compound, space group, case, method, remark, result
hydroxylated monoclinic ZrO₂(-111) surface (4.5 bridging OH/nm²), -, "Cl atom (bonded to Zr of the surface; accepting an H bond from O) of reacted HfCp2Cl2 (split into C10H10ClHf (on O) and Cl (on Zr)), adsorption density 0.75 nm⁻²", r2SCAN on r2SCAN+rVV10 geometries, other products may be lower, "net Bader charge of the chlorine atom in the ground state -0.74 e; final-state partial charge on Cl from Bader analysis, including the charge of the core hole 0.02 e; adsorbate Bader electron gain in the core-hole state (overstates charge transfer) 0.18"
interstitial Ti atom in a-SiOₓ (x = 1.5), -, "q = +2 e, Fermi level in mid-gap, arithmetic mean over the global-minimum sites of the cells", r2SCAN meta-GGA, not checked against measurements; the glass is a bond-switching model; the glass settled further in some cells, solution energy relative to bulk Ti 2.63 eV; dissolution energy with respect to a free Ti atom -2.01 eV
HfSiO4, I41/amd, "B on Si's site next to P on Si's site, charge -1, spin 1/2, about C1 symmetry, nucleus: P with 4 O at 1.60 to 1.68 Å, part of the defect and with the most spin", PBEsol on HSE06 geometries, this charge is never the stable one, Voronoi spin population of the atom 0.441 electrons
amorphous In-Ga oxide (In:Ga = 3:1), -, "Ga atom (bonded to 4 O; to 5 O without the defect; 3.54 Å from the defect) at interstitial H (charge +1; as a hydroxyl; nearest metals Ga at 2.4 Å, In at 2.6 Å, In at 2.7 Å, In at 2.8 Å and In at 3.1 Å)", HSE06 on r2SCAN geometries, "such values missed their lab check; a learned potential made the glass; the sign means little, as η is near 1", gallium-71 quadrupolar coupling C_Q -9.4 MHz
reaction Al(CH3)* → Al* + CH3* on Al/Rh-terminated RhAl(110) precovered with 15.8 Al per nm², -, A = 1.01 nm², rev-vdW-DF2, this method missed its lab check on clean surfaces' barriers; the surface itself rearranges, "E_a from the adsorbed reactant 0.86 eV; reverse barrier height, E_b,rev, from products at infinite separation on the surface 0.56 eV"
amorphous Ga-Zn oxide (Ga:Zn = 1:5), -, "O atom (bonded to 4 Zn; 3.33 Å from the defect) at an O vacancy holding one H (charge -1; as H on metal; the missing O was bonded to 4 Zn; nearest metals Zn at 1.6 Å, Zn at 1.8 Å, Zn at 1.8 Å, Zn at 2.5 Å and Zn at 3.4 Å)", LAK on r2SCAN geometries, "such values missed their lab check; a learned potential made the glass; metals trap two of the electrons, and in HSE06 such forms are almost never as stable as charge +1", oxygen-17 quadrupolar coupling C_Q 1.74 MHz
4H-CSi, -, "vacancy–F complex (V_C–F_C), hk configuration on the C sublattice, M = 1 μB (q = +2) and 0 μB (q = +1), metastable geometry in the +2 charge state", HISS, "it has rearranged away from the named sites; from an extrapolated curve; such barriers missed their lab check, and real ones can be far lower", "classical h⁺ capture barrier (CCD curve crossing, q_initial = +1) 0.03 eV"
1L WS₂ covered by amorphous HfO₂, -, Hf atom (bonded to 6 O at 1.93 to 2.41 Å; 2.5 Å from the defect's centre; 6.1 Å into the amorphous HfO2 from the interface) at an O vacancy (charge +2; 4.2 Å into the amorphous HfO2 from the interface) in a stack, PBEsol ΔSCF on HSE06+D3(BJ) geometries, atoms' shifts narrowly missed their lab check; one small model of the interface; the frozen core made Hf's shifts 21% too large in test molecules, "Hf 4f XPS peak shift toward higher binding energy from the average position inside the amorphous HfO₂ before the defect is introduced 0.42 eV; initial-state (IS) core-level shift ΔE_IS of Hf 4f, with the mean binding energy inside the defect-free amorphous HfO₂ taken as zero 0.39 eV; Hf 4f CLS, screening part (ref. mean line inside defect-free a-HfO₂) 0.03 eV"
"GaSb:Ge (F-43m, N_Ge = 5.5×10²⁰ cm⁻³, 3.12% of Ga sites)", -, "periodic impurity array (q = 0), undoped r2SCAN+rVV10 latt. params., w/o SOC", LAK on r2SCAN geometries, not checked against measurements, Fermi level relative to the conduction band minimum in the rigid-band model of the undoped host with the same number of electrons 0.464 eV; rigid-band density of states at the Fermi level of the undoped host at the same electron concentration 3.2e+21 per eV per cm³
"initially bare Ta(110), after adsorbing 1.1 O per nm²", -, 0.92 nm² cell, r2SCAN+rVV10, -, "pre-modification mean Bader charge of surface Ta that becomes bonded to 1 added O -0.12 e; q_Ta from Bader analysis, averaged over surface Ta with 1 bonded added O, after modification 0.35 e; mean Ta–Ta back-bond length before modification, for back bonds that stay intact, surface Ta bonded to 1 of the added O 2.825 Å; final mean length of surviving Ta–Ta back bonds at surface Ta coordinated by 1 added O 2.880 Å"
gas-phase reaction Ru(C2H5)Cp(CO)2 + Si(CH3)(OSiH3)3 → Ru(CH3)Cp(CO)2 + Si(OSiH3)3(CH2CH3), -, second reactant: a molecular model of a methyl; surface modeled: a low-k organosilicate, transition-state theory with Eckart tunneling on r2SCAN-D4//ωB97X-D3(BJ), "not checked against measurements; part of the path wasn't followed, so the barrier may be higher; another path may be far faster", log₁₀ of the rate coefficient in cm³ molecule⁻¹ s⁻¹ at 100 °C in the high-pressure limit -56.0; log₁₀ of the rate coefficient in cm³ molecule⁻¹ s⁻¹ at 200 °C in the high-pressure limit -47.9; log₁₀ of the rate coefficient in cm³ molecule⁻¹ s⁻¹ at 300 °C in the high-pressure limit -42.5; log₁₀ of the rate coefficient in cm³ molecule⁻¹ s⁻¹ at 400 °C in the high-pressure limit -38.7
"gas-phase oxidative addition of N₂H₄ to the N,N'-dimethylacetamidinate complex Ir(Me-amd)(CO)₂, forming Ir(Me-amd)(NH₂)₂(CO)₂", -, "Me-amd: N,N'-dimethylacetamidinate", ωB97X-D3(BJ), -, S(products) − S(reactants) at 298 K and 1 bar -173.7 J/(mol K); ΔZPE of reaction -0.8 kJ/mol
NH₃* → NH₂* + H* on Rh(111) precovered with 11.9 F/nm², -, A = 1.01 nm², RPBE//rev-vdW-DF2, "not checked against measurements; the layer rearranges into a higher form than its reference, and a lower one may exist", ΔE of reaction with adsorbates at infinite separation 2.58 eV
non-crystalline InGaZnO₄ formed by cooling at 3 kelvin per picosecond, -, "In atom (bonded to 6 O at 2.07 to 2.27 Å), defect-free, melt-quenched sample 6", HSE06 on r2SCAN geometries, "such values missed their lab check, which had only other elements; a learned potential made the glass; the sign means little, as η is near 1", ¹¹⁵In quadrupole coupling C_Q (eQV_zz/h) 101 MHz
SiHCl₃ adsorbate on the Si termination of CoSi₂(111) with an existing PF₃ adlayer (1.8 PF₃ nm⁻²), -, A = 1.12 nm², optB88-vdW//rev-vdW-DF2, the same calculation in rev-vdW-DF2 missed its lab check on clean surfaces, "surface binding energy of the adsorbate, E_b (negative if bound) -0.63 eV; adsorption energy difference from the bare surface (positive if weaker) -0.13 eV"
ferroelectric LiNbO₃, -, Cu on the Nb site, HSE06 hybrid DFT, less sure for a partly filled d or f shell; the host's gap is unsure; this method missed its lab check, (+/3+) charge transition level above the VBM 1.42 eV; (+/3+) charge transition level below the CBM 3.71 eV; (2-/+) charge transition level above the VBM 1.78 eV; (2-/+) charge transition level below the CBM 3.35 eV; (3-/2-) charge transition level above the VBM 2.11 eV; (3-/2-) charge transition level below the CBM 3.02 eV
wurtzite BeO doped with 16.7% Mg on the cation sites, -, "zero stress, one Be₄₀Mg₈O₄₈ SQS supercell, coherent switching path through the planar layered-hexagonal structure", DFT (PBEsol), -, spontaneous polarization P_s (half the switched charge along c) 111.1 μC/cm²
BN, F-43m, "interstitial Zn, neutral, 1e20 defects/cm³", HSE06 (partly with r2SCAN force constants) + T-matrix and Boltzmann transport, "the same calculation in r2SCAN missed its lab check; from a small supercell, whose images affect the defect strongly", lattice thermal conductivity κ_L at 300 K with the defect modeled as a massless force-constant perturbation 256 W/m·K
ordered In₀.₇₅Al₀.₂₅As, No. 215, "K in an interstitial position, ordered alloy, chemical potentials referenced to the elemental phases", rev-vdW-DF2 with HSE06 band edges, a lower state may be missing; not checked against measurements, formation energy with the Fermi level at midgap 0.95 eV; most stable charge state with the Fermi level at midgap 1 e
lone Cu ad-atom on Fe(100), -, -, RPBE, -, ΔE_ex (exchange with a surface atom) 0.176 eV
Ge(110):F (1 F per top Ge), -, "etch step (*Ge)(*GeF)GeF2 + H2O(g) → (*Ge)GeF2(OH) + *GeHF (H2O breaking the Ge-Ge chain bond; once the site has reacted with 1 F2), in-plane cell area of 1.36 nm²", r2SCAN+rVV10, -, "μ_⊥(TS) − μ_⊥(initial surface) per cell, positive toward the vacuum 0.29 e Å; transition-state Hirshfeld charge of the reacting oxygen atom -0.18 e; transition-state Hirshfeld charge of the reacting hydrogen atom 0.04 e; change in outward dipole moment per cell from the initial surface to the adsorbed products 0.22 e Å"
Ge4Se3S, P-1, "Re on Ge's site, an ordered alloy, on the 2i site with 1 S + 2 Se neighbours at a mean 2.53 Å", r2SCAN+rVV10 with HSE06 band edges, such peaks were too low in GaN, luminescence peak if a centre of charge 0 captures an electron radiatively 0.72 eV
low-cristobalite SiO₂ (101) facet terminated by single silanols at 4.9/nm², -, "C atom (in C12H29O4Zr; bonded to H, O and 2 C; C-O 1.40 Å, C-C 1.52 Å; one of 3 alike) of reacted Zr(OiPr)4 (turned into C12H29O4Zr (with H from the slab, on O)), adsorption density 0.61 nm⁻²", HSE06 ΔSCF on r2SCAN+rVV10 geometries, "its lab check passed, but had no case like this; other products may be lower", "C 1s core ionization energy (relative to the vacuum level of the surface with no adsorbate, calibrated using one experimental peak) 291.42 eV"
N₅Ta₄, No. 87, "Bi impurity, chemical-potential range limited by precipitation of the pure elements or by vacancies forming spontaneously, without other compounds as competing phases", RPBE on r2SCAN geometries, not checked against measurements; this route is in doubt, "activation energy for interstitial diffusion at equilibrium under Ta-rich conditions, referenced to the most stable site 5.54 eV; activation energy for interstitial diffusion at equilibrium under N-rich conditions, referenced to the most stable site 6.72 eV"